DFT results

We ran PBEsol ΔSCF on r²SCAN+rVV10 geometries on a surface Mo atom (bonded to 2 O and 10 Mo, and to F of the adsorbate; 1.1 Å below the adsorbate-free surface's top heavy atom; one of 3 alike) beside reacted SF6 (split into F3S (on O) and 3 × F (on Mo)) on O-covered Mo(110) (0.50 ML, threefold sites, 2×1) (coverage 0.89 per nm²) (remark: its lab check passed, but had no case like this; other products may be lower) and found that its Mo 3d5/2 core-level binding energy (CLBE, Fermi-level reference, aligned to one measured peak) is 228.42 eV and its molybdenum 3d5/2 core-electron binding energy shift (ΔCEBE) from the same level in the substrate is 0.52 eV.